low-density a-InGaZnO4 model with ρ = 5.24 g·cm⁻³, O atom (bonded to 1 In and 2 Ga; 2.98 Å from the defect) at an O vacancy (charge 0; the missing O was bonded to 2 Ga and 1 Zn; nearest metals Ga at 1.4 Å, Ga at 1.6 Å, Zn at 2.2 Å, Ga at 3.3 Å and In at 3.3 Å) by r2SCAN (remark: not checked against measurements; a learned potential made the glass; with the core hole its sign may differ) → initial-state O 1s binding-energy shift (relative to its element's mean in the defect-free film) -0.24 eV, initial-state O 1s binding-energy shift (relative to the same atom without the defect) -0.20 eV